Simulation summary

Calculations on the reaction O-H* + Ru(tmm)(CO)3 → O-Ru(CO)3(tmm·H)* (Ru(tmm)(CO)3 = tricarbonyl(trimethylenemethane)ruthenium) at a full inhibitor layer of butanethiol (bound by BuSH + OH* → C4H9S* + H2O; 5.2 per nm²), less one molecule per cell, on non-crystalline InGaZnO₄ with 6.9 surface OH groups per square nanometer (1.16 nm² cell, gas at 10 Pa) with transition-state theory on rev-vdW-DF2//r2SCAN+rVV10 (remark: not checked against measurements; a higher saddle may lie on the way; from a constrained structure, not a true saddle; one patch of a glass that a learned potential made; the slab has a lower form; with estimated vibrations) yield a decadic logarithm of the rate coefficient in s⁻¹ for reaction out of the adsorbed state at 250 °C of -16.8.
With r2SCAN+rVV10//rev-vdW-DF2, we obtain for NH-covered Si-terminated CoSi₂(111) (1.12 nm² cell) (remark: not checked against measurements; the surface itself rearranges; lies above a mixture of thinner and denser layers in rev-vdW-DF2) an average formation energy per adsorbed species at 5.4 per square nanometre, relative to NH₃ and H₂ in the gas phase of 0.02 eV, an average formation energy per adsorbed species at 8.1 per square nanometre, relative to NH₃ and H₂ in the gas phase of 0.00 eV and an average formation energy per adsorbed species at 14.3 per square nanometre, relative to NH₃ and H₂ in the gas phase of 0.15 eV.
Calculations on tetrakis(tert-butoxo)hafnium adsorbed on a full inhibitor layer of bis(dimethylamino)dimethylsilane (bound by SiMe2(NMe2)2 + H* → SiC4H12N* + C2H7N; 2.1 per nm²) on non-crystalline SiO₂ with 4.1 surface OH groups per square nanometer (1.45 nm² cell, gas at 10 Pa) with transition-state theory on r2SCAN+rVV10 (remark: not checked against measurements; crowded by its periodic images; one patch of a glass that a learned potential made; the slab has a lower form; with estimated vibrations) yield a common logarithm of the fraction of sites occupied by the intact molecule at equilibrium at 250 °C, disregarding reactions of -8.7.
Calculations on AlHCl₂(ads) → AlHCl(ads) + Cl(ads) on CoAl(110) with mixed Al/Co termination with r2SCAN+rVV10//rev-vdW-DF2 (remark: the same calculation in rev-vdW-DF2 missed its lab check; the slab's lower magnetic state isn't used) yield an activation barrier relative to the adsorbed reactant of 0.04 eV and a saddle-point energy with respect to the gaseous reactant of -3.01 eV.